First-principles data

r2SCAN+rVV10 shifted to the HSE06 gap run on NaPbYCl₆ in P-31c finished: optical absorption edge at 1 μm⁻¹ (direct transitions only) = 5.20 eV, calculated excess of the optical onset over the energy gap = 0.27 eV, optical absorption edge at 10 μm⁻¹ (direct transitions only) = 5.36 eV, direct optical absorption coefficient α at λ = 589 nm = 0.00 per μm, ideal solar cell efficiency for a 0.5 μm thick absorber with direct absorption only = 0.0 %
r2SCAN+rVV10 shifted to the HSE06 gap run on CsLiTl2Cl8 in R32 finished: optical absorption edge at 1 μm⁻¹ (direct transitions only) = 3.61 eV, calculated excess of the optical onset over the energy gap = 0.11 eV, optical absorption edge at 10 μm⁻¹ (direct transitions only) = 3.87 eV, direct optical absorption coefficient α at λ = 589 nm = 0.00 per μm, ideal solar cell efficiency for a 0.5 μm thick absorber with direct absorption only = 0.9 %
r2SCAN shifted to the HSE06 gap run on Sr₂CaMoN₄ in Pmn2₁ finished: optical absorption edge at 1 μm⁻¹ (direct transitions only) = 3.36 eV, calculated excess of the optical onset over the energy gap = 0.24 eV, optical absorption edge at 10 μm⁻¹ (direct transitions only) = 3.82 eV, direct optical absorption coefficient α at λ = 589 nm = 0.00 per μm, ideal solar cell efficiency for a 0.5 μm thick absorber with direct absorption only = 1.8 %
r2SCAN+U shifted to the HSE06 gap run on SrNi₂Sn₂O₇ in I4/mmm finished: optical absorption edge at 1 μm⁻¹ (direct transitions only) = 4.01 eV, calculated excess of the optical onset over the energy gap = 0.75 eV, optical absorption edge at 10 μm⁻¹ (direct transitions only) = 5.17 eV, direct optical absorption coefficient α at λ = 589 nm = 0.00 per μm, ideal solar cell efficiency for a 0.5 μm thick absorber with direct absorption only = 0.1 %
r2SCAN shifted to the HSE06 gap run on TlGd(SeO4)2 in P-3m1 finished: optical absorption edge at 1 μm⁻¹ (direct transitions only) = 6.00 eV, calculated excess of the optical onset over the energy gap = 0.46 eV, optical absorption edge at 10 μm⁻¹ (direct transitions only) = 6.19 eV, direct optical absorption coefficient α at λ = 589 nm = 0.00 per μm, ideal solar cell efficiency for a 0.5 μm thick absorber with direct absorption only = 0.0 %
r2SCAN shifted to the HSE06 gap run on Na₂BeSnF₆ in P1 finished: optical absorption edge at 1 μm⁻¹ (direct transitions only) = 6.06 eV, calculated excess of the optical onset over the energy gap = 0.44 eV, optical absorption edge at 10 μm⁻¹ (direct transitions only) = 6.16 eV, direct optical absorption coefficient α at λ = 589 nm = 0.00 per μm, ideal solar cell efficiency for a 0.5 μm thick absorber with direct absorption only = 0.0 %
r2SCAN shifted to the HSE06 gap run on MgScAlO4 in Imma finished: optical absorption edge at 1 μm⁻¹ (direct transitions only) = 6.16 eV, calculated excess of the optical onset over the energy gap = 0.59 eV, optical absorption edge at 10 μm⁻¹ (direct transitions only) = 6.82 eV, direct optical absorption coefficient α at λ = 589 nm = 0.00 per μm, ideal solar cell efficiency for a 0.5 μm thick absorber with direct absorption only = 0.0 %
r2SCAN+U+rVV10 shifted to the HSE06 gap run on TlMn₂SbCl₈ in C2/m finished: optical absorption edge at 1 μm⁻¹ (direct transitions only) = 3.57 eV, calculated excess of the optical onset over the energy gap = 0.36 eV, optical absorption edge at 10 μm⁻¹ (direct transitions only) = 3.87 eV, direct optical absorption coefficient α at λ = 589 nm = 0.00 per μm, ideal solar cell efficiency for a 0.5 μm thick absorber with direct absorption only = 1.4 %
r2SCAN shifted to the HSE06 gap run on Sr₂PbF₈ in Cm finished: optical absorption edge at 1 μm⁻¹ (direct transitions only) = 4.46 eV, calculated excess of the optical onset over the energy gap = 0.11 eV, optical absorption edge at 10 μm⁻¹ (direct transitions only) = 4.76 eV, direct optical absorption coefficient α at λ = 589 nm = 0.00 per μm, ideal solar cell efficiency for a 0.5 μm thick absorber with direct absorption only = 0.0 %
r2SCAN+rVV10 shifted to the HSE06 gap run on NaHoCdCl₆ in P-31c (remark: 4f levels left out) finished: optical absorption edge at 1 μm⁻¹ (direct transitions only) = 5.85 eV, calculated excess of the optical onset over the energy gap = 0.08 eV, optical absorption edge at 10 μm⁻¹ (direct transitions only) = 6.17 eV, direct optical absorption coefficient α at λ = 589 nm = 0.00 per μm, ideal solar cell efficiency for a 0.5 μm thick absorber with direct absorption only = 0.0 %
r2SCAN shifted to the HSE06 gap run on Nd₄Si₂O₇S₃ in I4₁/amd (remark: 4f levels left out) finished: optical absorption edge at 1 μm⁻¹ (direct transitions only) = 3.89 eV, calculated excess of the optical onset over the energy gap = 0.28 eV, optical absorption edge at 10 μm⁻¹ (direct transitions only) = 4.31 eV, direct optical absorption coefficient α at λ = 589 nm = 0.00 per μm, ideal solar cell efficiency for a 0.5 μm thick absorber with direct absorption only = 0.2 %
r2SCAN shifted to the HSE06 gap run on CsRb2MgF5 in Immm finished: optical absorption edge at 1 μm⁻¹ (direct transitions only) = 8.00 eV, calculated excess of the optical onset over the energy gap = 0.16 eV, optical absorption edge at 10 μm⁻¹ (direct transitions only) = 9.26 eV, direct optical absorption coefficient α at λ = 589 nm = 0.00 per μm, ideal solar cell efficiency for a 0.5 μm thick absorber with direct absorption only = 0.0 %
r2SCAN+rVV10 shifted to the HSE06 gap run on AgC₂O₂ in P2₁/c finished: optical absorption edge at 1 μm⁻¹ (direct transitions only) = 3.28 eV, calculated excess of the optical onset over the energy gap = 0.50 eV, optical absorption edge at 10 μm⁻¹ (direct transitions only) = 3.91 eV, direct optical absorption coefficient α at λ = 589 nm = 0.00 per μm, ideal solar cell efficiency for a 0.5 μm thick absorber with direct absorption only = 2.3 %
r2SCAN shifted to the HSE06 gap run on Na₂TiWO₆ in P4mm finished: optical absorption edge at 1 μm⁻¹ (direct transitions only) = 3.87 eV, calculated excess of the optical onset over the energy gap = 0.93 eV, optical absorption edge at 10 μm⁻¹ (direct transitions only) = 3.97 eV, direct optical absorption coefficient α at λ = 589 nm = 0.00 per μm, ideal solar cell efficiency for a 0.5 μm thick absorber with direct absorption only = 0.2 %
r2SCAN shifted to the HSE06 gap run on K2AgIn3F12 in R-3m finished: optical absorption edge at 1 μm⁻¹ (direct transitions only) = 5.54 eV, calculated excess of the optical onset over the energy gap = 1.12 eV, optical absorption edge at 10 μm⁻¹ (direct transitions only) = 7.32 eV, direct optical absorption coefficient α at λ = 589 nm = 0.00 per μm, ideal solar cell efficiency for a 0.5 μm thick absorber with direct absorption only = 0.0 %
r2SCAN shifted to the HSE06 gap + SOC run on TlPb₂BrCl₄ in C2/m finished: optical absorption edge at 1 μm⁻¹ (direct transitions only) = 3.31 eV, calculated excess of the optical onset over the energy gap = 0.20 eV, optical absorption edge at 10 μm⁻¹ (direct transitions only) = 3.70 eV, direct optical absorption coefficient α at λ = 589 nm = 0.00 per μm, ideal solar cell efficiency for a 0.5 μm thick absorber with direct absorption only = 2.3 %
r2SCAN shifted to the HSE06 gap run on Sc₂Zr₂O₇ in C2/m finished: optical absorption edge at 1 μm⁻¹ (direct transitions only) = 6.10 eV, calculated excess of the optical onset over the energy gap = 0.15 eV, optical absorption edge at 10 μm⁻¹ (direct transitions only) = 6.30 eV, direct optical absorption coefficient α at λ = 589 nm = 0.00 per μm, ideal solar cell efficiency for a 0.5 μm thick absorber with direct absorption only = 0.0 %
r2SCAN shifted to the HSE06 gap run on Na2Mo2O7 in Cmce finished: optical absorption edge at 1 μm⁻¹ (direct transitions only) = 4.58 eV, calculated excess of the optical onset over the energy gap = 0.00 eV, optical absorption edge at 10 μm⁻¹ (direct transitions only) = 4.63 eV, direct optical absorption coefficient α at λ = 589 nm = 0.00 per μm, ideal solar cell efficiency for a 0.5 μm thick absorber with direct absorption only = 0.0 %
r2SCAN+rVV10 shifted to the HSE06 gap run on Rb₂GdTbS₄ in P-3m1 (remark: 4f levels left out) finished: optical absorption edge at 1 μm⁻¹ (direct transitions only) = 3.70 eV, calculated excess of the optical onset over the energy gap = 0.45 eV, optical absorption edge at 10 μm⁻¹ (direct transitions only) = 3.86 eV, direct optical absorption coefficient α at λ = 589 nm = 0.00 per μm, ideal solar cell efficiency for a 0.5 μm thick absorber with direct absorption only = 0.9 %
r2SCAN+rVV10 shifted to the HSE06 gap run on RbAuCl2 in P63/mmc finished: optical absorption edge at 1 μm⁻¹ (direct transitions only) = 5.54 eV, calculated excess of the optical onset over the energy gap = 0.55 eV, optical absorption edge at 10 μm⁻¹ (direct transitions only) = 6.00 eV, direct optical absorption coefficient α at λ = 589 nm = 0.00 per μm, ideal solar cell efficiency for a 0.5 μm thick absorber with direct absorption only = 0.0 %
r2SCAN+rVV10 shifted to the HSE06 gap run on C12H19CuN5O2S in P-1 finished: optical absorption edge at 1 μm⁻¹ (direct transitions only) = 2.98 eV, calculated excess of the optical onset over the energy gap = 0.00 eV, optical absorption edge at 10 μm⁻¹ (direct transitions only) = 4.00 eV, direct optical absorption coefficient α at λ = 589 nm = 0.00 per μm, ideal solar cell efficiency for a 0.5 μm thick absorber with direct absorption only = 1.3 %
r2SCAN shifted to the HSE06 gap run on Ba₃Sb₂O₆ in P-1 finished: optical absorption edge at 1 μm⁻¹ (direct transitions only) = 3.81 eV, calculated excess of the optical onset over the energy gap = 0.03 eV, optical absorption edge at 10 μm⁻¹ (direct transitions only) = 4.43 eV, direct optical absorption coefficient α at λ = 589 nm = 0.00 per μm, ideal solar cell efficiency for a 0.5 μm thick absorber with direct absorption only = 0.2 %
r2SCAN+rVV10 shifted to the HSE06 gap run on Sn₃O₂F₂ in Pnma finished: optical absorption edge at 1 μm⁻¹ (direct transitions only) = 3.44 eV, calculated excess of the optical onset over the energy gap = 0.23 eV, optical absorption edge at 10 μm⁻¹ (direct transitions only) = 3.61 eV, direct optical absorption coefficient α at λ = 589 nm = 0.00 per μm, ideal solar cell efficiency for a 0.5 μm thick absorber with direct absorption only = 1.5 %
r2SCAN+rVV10 shifted to the HSE06 gap run on SrGa2Se4 in Cccm finished: optical absorption edge at 1 μm⁻¹ (direct transitions only) = 3.68 eV, calculated excess of the optical onset over the energy gap = 0.90 eV, optical absorption edge at 10 μm⁻¹ (direct transitions only) = 3.90 eV, direct optical absorption coefficient α at λ = 589 nm = 0.00 per μm, ideal solar cell efficiency for a 0.5 μm thick absorber with direct absorption only = 0.5 %